HSE06 run on RhAuCd₂In₂ intermetallic in No. 123 finished: formation energy = -0.25 eV/atom
HSE06 run on SnC₉Si₂ in No. 115, +3.6% uniaxial deformation along [110], cell otherwise fixed finished: computed band gap = 0.63 eV
PET-OMat-S (machine-learned potential) run on Ba₂EuSb₂ (barium europium antimonide) in No. 164 finished: lowest optical phonon at the zone centre (negative if imaginary) = 56.45 cm⁻¹
PBEsol+DMFT run on WNi₇ intermetallic in No. 187, +1.5% axial strain in the [1-100] direction finished: computed band gap = 0.00 eV
PBEsol run on Cd₂NiO₃ (cadmium nickel oxide) in No. 164, tetrahedral spin order finished: magnetic moment = 0.00 μB/atom
r2SCAN run on Hf₃Ta₂RuN₆ (hafnium tantalum ruthenium nitride) in No. 156 finished: formation energy = -1.21 eV/atom
PBEsol run on Ca₂Ni₃ intermetallic in No. 164 finished: bulk modulus = 43 GPa
HSE06 run on rock salt gallium(III) nitride, (110) biaxial strain, ε = -1.5% finished: computed smallest direct gap = 4.364 eV, energy relative to the unstrained cell = 7.850 meV/atom, mean in-plane stress, positive in tension = -9.198 GPa [experiment: unstrained GaN (wurtzite, P63mc): band gap 3.42 eV (300 K)]